According to r2SCAN meta-GGA, Y2ZnRuO6 (space group P21/c, No. 14) has a ρ of 6.32 g/cm³, an energy relative to competing phases of 61 meV per atom and an E_coh of 5.90 eV per atom.
According to r2SCAN meta-GGA, BiRu2O6 (space group P-31m, No. 162) has a ρ of 7.31 g/cm³, an energy relative to competing phases of 28 meV per atom and an E_coh of 4.71 eV per atom.
At the r2SCAN meta-GGA level, YIn3N4 (space group Cmc21) shows a ρ of 6.27 g/cm³, an energy relative to competing phases of 72 meV per atom and an E_coh of 4.30 eV per atom.
According to r2SCAN meta-GGA, LuVGe (space group I4/mmm) has a ρ of 8.58 g/cm³, an energy relative to competing phases of -7 meV per atom, an E_coh of 4.97 eV per atom and an electronic density of states at the Fermi level N(E_F) of 0.38 per eV per atom.
According to r2SCAN meta-GGA, Cu2WO6 (space group Fddd, No. 70) has a ρ of 6.50 g/cm³, an energy relative to competing phases of 208 meV per atom and an E_coh of 4.81 eV per atom.
As measured, CaSeO4 (tetragonal, I41/a) has a density of 3.93 g/cm³. According to r2SCAN meta-GGA, CaSeO4 (space group Pbcn) has a ρ of 4.05 g/cm³, an energy relative to competing phases of 189 meV per atom and an E_coh of 4.29 eV per atom.
At the r2SCAN meta-GGA level, SmNi3Al4O12 (space group Im-3) shows a ρ of 5.77 g/cm³ and an energy relative to competing phases of 42 meV per atom.
At the r2SCAN meta-GGA level, Mn2CuGa (space group I4/mmm, No. 139) shows a ρ of 7.39 g/cm³, an E_coh of 3.44 eV per atom and an electronic density of states at the Fermi level N(E_F) of 0.401 per eV per atom.
At the r²SCAN+rVV10 level, CaAuAs (space group P63/mmc, No. 194) shows a ρ of 7.86 g/cm³, an E_coh of 4.01 eV per atom and an electronic density of states at the Fermi level N(E_F) of 0.028 per eV per atom.
According to r2SCAN meta-GGA, PdB (space group C2/m, No. 12) has a ρ of 9.07 g/cm³, an energy relative to competing phases of 227 meV per atom, an E_coh of 5.13 eV per atom and an electronic density of states at the Fermi level N(E_F) of 0.25 per eV per atom.
According to r2SCAN meta-GGA, CeY2H6 (space group I4/mmm, No. 139) has a ρ of 4.76 g/cm³, an energy relative to competing phases of 5 meV per atom, an E_coh of 3.67 eV per atom and an electronic density of states at the Fermi level N(E_F) of 0.36 per eV per atom.
At the r²SCAN+rVV10 level, LaWO5 (space group Cmmm, No. 65) shows a ρ of 7.61 g/cm³, an energy relative to competing phases of 224 meV per atom and an E_coh of 6.48 eV per atom.
According to r2SCAN meta-GGA, YAl3O6 (space group Pc, No. 7) has a ρ of 4.68 g/cm³ and an E_coh of 6.50 eV per atom.
According to r²SCAN+rVV10, MgMn2Rh2P4 (space group P21/m, No. 11) has a ρ of 6.02 g/cm³, an E_coh of 4.46 eV per atom and an electronic density of states at the Fermi level N(E_F) of 0.328 per eV per atom.
At the r2SCAN meta-GGA level, Ir5Bi (space group P4/nmm, No. 129) shows a ρ of 18.40 g/cm³, an energy relative to competing phases of 55 meV per atom, an E_coh of 6.28 eV per atom and an electronic density of states at the Fermi level N(E_F) of 0.82 per eV per atom.
According to r²SCAN+U+rVV10, AuCrF7 (space group P-1, No. 2) has a ρ of 5.20 g/cm³ and an energy relative to competing phases of 28 meV per atom.
At the r2SCAN meta-GGA level, LaNbO3 (space group P21, No. 4) shows a ρ of 6.58 g/cm³, an energy relative to competing phases of -6 meV per atom and an E_coh of 7.02 eV per atom.
According to r2SCAN meta-GGA, Tm4Se3S3 (space group I213) has a ρ of 6.46 g/cm³ and an energy relative to competing phases of 30 meV per atom.
At the r²SCAN+U+rVV10 level, NiW2O7 (space group C2/m, No. 12) shows a ρ of 6.03 g/cm³ and an energy relative to competing phases of 284 meV per atom.
According to r²SCAN+U, Ba2NiPdO5 (space group Pmma) has a ρ of 6.21 g/cm³.
According to r2SCAN meta-GGA, VCrGe2 (space group Pnma, No. 62) (no spin) has a ρ of 7.01 g/cm³, an E_coh of 4.00 eV per atom and an electronic density of states at the Fermi level N(E_F) of 0.674 per eV per atom.
At the r²SCAN+rVV10 level, Rh2Pd3Bi4 (space group P63/mmc) shows a ρ of 12.18 g/cm³, an energy relative to competing phases of 48 meV per atom, an E_coh of 4.11 eV per atom and an electronic density of states at the Fermi level N(E_F) of 0.71 per eV per atom.
According to GGA-PBEsol, Cr2Nb11O8 (space group I4/mmm, No. 139) has a ρ of 7.51 g/cm³, an energy relative to competing phases of 89 meV per atom and an electronic density of states at the Fermi level N(E_F) of 0.59 per eV per atom.
At the r2SCAN meta-GGA level, WCu3 (space group Pbcm, No. 57) shows a ρ of 12.19 g/cm³, an energy relative to competing phases of 72 meV per atom, an E_coh of 4.84 eV per atom and an electronic density of states at the Fermi level N(E_F) of 0.36 per eV per atom.
As measured, In2S3 (I41/amd) has a cohesive energy of 3.45 eV per atom (heats of formation). As measured, In2S3 (β, I41/amd) has a density of 4.63 g/cm³ (300 K). At the r²SCAN+rVV10 level, β-indium sulfide (no spin) shows a ρ of 4.57 g/cm³ and an E_coh of 3.68 eV per atom.
According to r²SCAN+U, TiIrF5 (space group P4/mmm, No. 123) has a ρ of 4.94 g/cm³, an energy relative to competing phases of 204 meV per atom and an electronic density of states at the Fermi level N(E_F) of 0.29 per eV per atom.
At the r2SCAN meta-GGA level, Sr2TaP2 (space group Cm, No. 8) shows a ρ of 5.48 g/cm³, an energy relative to competing phases of 127 meV per atom, an E_coh of 4.68 eV per atom and an electronic density of states at the Fermi level N(E_F) of 0.28 per eV per atom.
According to r²SCAN+U, Ni2MoO6 (space group P-31m, No. 162) has a ρ of 5.90 g/cm³, an energy relative to competing phases of 168 meV per atom and an electronic density of states at the Fermi level N(E_F) of 0.49 per eV per atom.
As measured, Ca2Sn (Pnma) has a density of 3.47 g/cm³ (single crystal, 273 K). According to r2SCAN meta-GGA, orthorhombic dicalcium stannide has a ρ of 3.45 g/cm³, an energy relative to competing phases of -64 meV per atom and an E_coh of 3.24 eV per atom.
According to r2SCAN meta-GGA, NiMoN2 (space group P63/mmc) has a ρ of 6.94 g/cm³, an E_coh of 5.13 eV per atom and an electronic density of states at the Fermi level N(E_F) of 0.536 per eV per atom.
According to r²SCAN+U, Zn3Mn5O8 (space group Pmc21) has a ρ of 4.88 g/cm³ and an energy relative to competing phases of 9 meV per atom.
At the r²SCAN+rVV10 level, Ni3AgAs3 (space group P63/m, No. 176) shows a ρ of 8.12 g/cm³, an energy relative to competing phases of 139 meV per atom, an E_coh of 4.00 eV per atom and an electronic density of states at the Fermi level N(E_F) of 0.37 per eV per atom.